DFT results

BaO6Sr2Te (R-3, No. 148) / DFT (r2SCAN) / non-SOC r2SCAN band gap 3.95 eV [experiment: BaO6Sr2Te (phase not stated): optical gap 5.11 eV (powder, doped with Dy3+, x = 0.10, diffuse reflectance Tauc plot)]
As4Ca2CuPd3 (P-4m2, No. 115) / DFT (r2SCAN) / imaginary part of the dielectric constant due to interband transitions at 0.5 eV 73 / imaginary part of the dielectric constant due to interband transitions at 0.75 eV 53 / imaginary part of the dielectric constant due to interband transitions at 1 eV 36 / imaginary part of the dielectric constant due to interband transitions at 1.25 eV 24 / imaginary part of the dielectric constant due to interband transitions at 1.5 eV 18 / imaginary part of the dielectric constant due to interband transitions at 2 eV 7.1
CrGa2Pd9 (P4/mmm, No. 123) / DFT (r2SCAN) / bulk modulus B0 173 GPa
BaV13O18 (P1) / r2SCAN+U / average volume of barium atoms by Bader partitioning 23.9 Å³ / average volume of vanadium atoms by Bader partitioning 8.3 Å³ / average volume of oxygen atoms by Bader partitioning 11.9 Å³